Calculated properties

According to r2SCAN+rVV10, orthorhombic AlGeTe3 in Cmc21 has a repeat distance per layer in the bulk of 10.72 Å and a shortest distance between atoms in adjacent layers of 4.03 Å. At the r2SCAN+rVV10 level, monoclinic Cu2Ga2Se7Cl8 in C2/c shows a repeat distance per layer in the bulk of 8.05 Å and a shortest distance between atoms in adjacent layers of 3.26 Å.